Calculated properties

Within hybrid DFT (HSE06), a neutral Mn interstitial in Rb2MgMnF6 [P4/mmm] (30-atom cell, from the pure elements) (remark: not the ground state; doubtful: it includes the strain energy of another functional's geometry) is found to have a formation energy of 6.93 eV. A neutral zirconium-on-cobalt antisite (Zr$_{Co}$) in trigonal Zr$_3$Co$_2$In$_3$ [P31m] (24-atom cell, from the pure elements) was studied in hybrid DFT (HSE06) (remark: doubtful: it includes the strain energy of another functional's geometry), where its formation energy equals 2.22 eV. A neutral rhodium-on-nickel antisite (Rh$_{Ni}$) in tetragonal Rh$_3$Ni [I4/mmm] (32-atom cell, Rh-rich) was studied in hybrid DFT (HSE06) (remark: doubtful: it includes the strain energy of another functional's geometry), where its formation energy equals -0.17 eV. A neutral antimony-on-indium antisite (Sb$_{In}$) (site 3 of 4) in orthorhombic In$_3$As$_2$Sb [Pmm2] (24-atom cell, from the pure elements) was studied in DFT-PBEsol (remark: doubtful), where its formation energy equals 1.43 eV. Within WC, a neutral selenium vacancy (V$_{Se}$) (site 5 of 8) in monoclinic ordered Hg$_{0.125}$Zn$_{0.875}$Se [Pm] (32-atom cell, from the pure elements) (remark: doubtful: it includes the strain energy of another functional's geometry) is found to have a formation energy of 3.05 eV. Within hybrid DFT (HSE06), a neutral Mg-on-Ni antisite in SrMg11Ni [C2/m] (52-atom cell, from the pure elements) (remark: doubtful: it includes the strain energy of another functional's geometry) is found to have a formation energy of 0.15 eV. Within hybrid DFT (HSE06), a neutral N vacancy (site 1 of 5) in Hf2Nb4CN5 [P3m1] (48-atom cell, from the pure elements) (remark: doubtful: it includes the strain energy of another functional's geometry) is found to have a formation energy of 2.59 eV. A neutral tantalum vacancy (V$_{Ta}$) (next to 8 Mo) in orthorhombic Ta$_4$Mo$_3$Ir [Pmmm] (32-atom cell, from the pure elements) was studied in DFT (r2SCAN), where its formation energy equals 5.29 eV. Within DFT (r2SCAN), a neutral Zr vacancy in SrBi2ZrO6 [R3] (40-atom cell, from the pure elements) is found to have a formation energy of 12.18 eV. A neutral tellurium vacancy (V$_{Te}$) (5-fold site) in tetragonal cerium ditelluride [P4/nmm] (24-atom cell, Ce-rich) was studied in DFT-PBEsol, where its formation energy equals 1.54 eV. A neutral germanium-on-magnesium antisite (Ge$_{Mg}$) in cubic MgRuCoGe [F-43m] (32-atom cell, from the pure elements) was studied in hybrid DFT (HSE06) (remark: doubtful: it includes the strain energy of another functional's geometry), where its formation energy equals -0.94 eV. Within SCAN+rVV10, a neutral indium-on-palladium antisite (In$_{Pd}$) in tetragonal ordered ZrPdAgIn$_{0.5}$Al$_{0.5}$ [P-4m2] (32-atom cell, from the pure elements) (remark: doubtful: it includes the strain energy of another functional's geometry) is found to have a formation energy of 1.45 eV. Within hybrid DFT (HSE06), a neutral C vacancy in Hf4CN3 [C2/m] (48-atom cell, from the pure elements) (remark: doubtful: it includes the strain energy of another functional's geometry) is found to have a formation energy of 2.23 eV. Within vdW-DF, a neutral Pt vacancy in ZrIr2Pt [P4/mmm] (32-atom cell, from the pure elements) (remark: doubtful: it includes the strain energy of another functional's geometry) is found to have a formation energy of 2.66 eV. A neutral nitrogen interstitial defect (N$_{i}$) in hexagonal Y$_3$O [P6$_3$22] (24-atom cell, Y-rich) was studied in MS-B86bl (remark: doubtful: it includes the strain energy of another functional's geometry), where its formation energy equals -2.93 eV. A neutral Ni vacancy (site 3 of 4) in Ca3Ni8In [R3m] (36-atom cell, from the pure elements) was studied in DFT (r2SCAN), where its formation energy equals 1.31 eV. A neutral molybdenum vacancy (V$_{Mo}$) (site 3 of 3) in tetragonal NbMo$_{11}$Al$_4$ [I-42m] (32-atom cell, from the pure elements) was studied in DFT (r2SCAN), where its formation energy equals 3.81 eV. Within r2SCAN+D3(BJ)-ATM, a neutral zirconium-on-silver antisite (Zr$_{Ag}$) in tetragonal ZrAgZn$_2$ [P4/mmm] (32-atom cell, from the pure elements) is found to have a formation energy of 0.08 eV. A neutral native yttrium interstitial (Y$_{i}$) in orthorhombic Y$_4$Sb$_3$S [Cmmm] (32-atom cell, from the pure elements) was studied in PET-MAD-S 1.6 (machine-learned potential), where its formation energy equals 3.49 eV. Within PET-MAD-S 1.6 (machine-learned potential), a neutral hafnium vacancy (V$_{Hf}$) (site 1 of 7) in monoclinic Hf$_7$TaC$_6$N$_2$ [Cm] (48-atom cell, from the pure elements) is found to have a formation energy of 5.67 eV. A neutral tin-on-hafnium antisite (Sn$_{Hf}$) (site 1 of 2) in trigonal ordered HfSnS$_{1.5}$Se$_{2.5}$ [P3m1] (36-atom cell, from the pure elements) was studied in PET-OMAD-S+D3(BJ) (machine-learned potential), where its formation energy equals 3.49 eV. Within revTPSS, a neutral H interstitial in Ca2Rh3As [R-3m] (24-atom cell, from the pure elements) (remark: doubtful: it includes the strain energy of another functional's geometry) is found to have a formation energy of -0.04 eV. A neutral arsenic vacancy (V$_{As}$) (site 2 of 5) in orthorhombic In$_4$Ga$_2$PAs$_5$ [Pmm2] (24-atom cell, from the pure elements) was studied in DFT-PBEsol, where its formation energy equals 2.35 eV. Within DFT (LDA), a neutral indium vacancy (V$_{In}$) in orthorhombic Mg$_2$Rh$_3$In [Cmmm] (54-atom cell, from the pure elements) (remark: doubtful: it includes the strain energy of another functional's geometry) is found to have a formation energy of 4.44 eV. A neutral hydrogen interstitial defect (H$_{i}$) in rhombohedral ordered CdS$_{0.5}$Se$_{0.5}$ [R3m] (48-atom cell, from the pure elements) was studied in r2SCAN+D3(BJ)-ATM (remark: doubtful: it includes the strain energy of another functional's geometry), where its formation energy equals 1.84 eV. Within hybrid DFT (HSE06), a neutral silver vacancy (V$_{Ag}$) in hexagonal BaAg$_2$Sn$_3$ [P6/mmm] (36-atom cell, from the pure elements) (remark: doubtful: it includes the strain energy of another functional's geometry) is found to have a formation energy of 0.08 eV. Within hybrid DFT (HSE06), a neutral gallium vacancy (V$_{Ga}$) in tetragonal Ir$_2$ZnGa [P4/mmm] (32-atom cell, from the pure elements) (remark: doubtful: it includes the strain energy of another functional's geometry) is found to have a formation energy of 3.81 eV. A neutral iodine vacancy (V$_{I}$) (next to 1 In and 5 Tl) in monoclinic Tl$_3$In$_2$I$_5$ [C2/m] (30-atom cell, from the pure elements) was studied in SOGGA (remark: doubtful: it includes the strain energy of another functional's geometry), where its formation energy equals 2.83 eV. A neutral copper-on-palladium antisite (Cu$_{Pd}$) (next to 2 Bi, 2 Cu and 8 Pd) in tetragonal Pd$_6$CuBi [P4/mmm] (32-atom cell, from the pure elements) was studied in DFT-PBEsol, where its formation energy equals 0.09 eV. Within DFT-PBEsol, a neutral palladium vacancy (V$_{Pd}$) (site 1 of 2) in hexagonal ScHfPd$_6$ [P6$_3$/mmc] (32-atom cell, from the pure elements) is found to have a formation energy of 2.01 eV. A neutral O vacancy (next to 2 Mn and 2 Ni) in NiMn2O4 [Imma] (28-atom cell, from the pure elements) was studied in DFT-PBEsol, where its formation energy equals 3.43 eV. Within hybrid DFT (HSE06), a neutral Rh vacancy (site 2 of 2) in RhBi2 [P-1] (24-atom cell, Bi-rich) (remark: doubtful: it includes the strain energy of another functional's geometry) is found to have a formation energy of 0.64 eV.